DFT results

[rev-vdW-DF2] Rh(cyclo[C(CHCH3)CHCHCHCH])(cod) adsorbed on Rh(111), cod: 1,5-cyclooctadiene (remark: some starts fell apart, so it may be short-lived): shortest bond from adsorbate Rh to surface Rh = 2.53 Å, shortest bond from adsorbate C to surface Rh = 2.08 Å, longest C-C bond length within the adsorbate = 1.55 Å, longest Rh-C bond length within the adsorbate = 2.24 Å